gas-phase dissociation Si(CH2Ph)F3⁻ → Si(CH2Ph)F2⁻ + F by ωB97M-V//ωB97X-D3(BJ) (remark: not checked against measurements; the ion is at best metastable) -> dissociation energy at 0 K 4.35 eV
the gas-phase dissociation CrO(OH)⁺ → CrO⁺ + OH by ωB97M-V//ωB97X-D3(BJ) (remark: not checked against measurements; unsure, as CCSD(T) disagrees) -> dissociation energy at 0 K 3.79 eV